DFT results

rev-vdW-DF2 run on atomic H adsorbed on Ru(0001) precovered with 1.9 hfac per nm², 1.59 nm² cell, hfac: hexafluoroacetylacetonate finished: nearest surface Ru distance from adsorbate H = 1.90 Å